Simulation summary

## Cd4BeTe5 (space group I-4)
r2SCAN and r2SCAN+rVV10 results
highest linear electro-optical (Pockels) coefficient: 5.05 pm/V
maximum n³r: 103 pm/V
maximum electro-optic figure of merit n³r/ε (ε along the field): 9.94 pm/V

## Na2S4O6·2H2O (space group C2)
r2SCAN meta-GGA results
highest linear electro-optical (Pockels) coefficient: 2.75 pm/V
maximum n³r: 11.1 pm/V
maximum electro-optic figure of merit n³r/ε (ε along the field): 2.11 pm/V

## Ba$_{3}$SrMo$_{4}$O$_{16}$ (space group P1)
r2SCAN meta-GGA results
highest linear electro-optical (Pockels) coefficient: 0.33 pm/V
maximum n³r: 2.06 pm/V
maximum electro-optic figure of merit n³r/ε (ε along the field): 0.22 pm/V

## CdBeSe2 (space group Pna21)
r2SCAN meta-GGA results
highest linear electro-optical (Pockels) coefficient: 2.21 pm/V
maximum n³r: 33.9 pm/V
maximum electro-optic figure of merit n³r/ε (ε along the field): 3.50 pm/V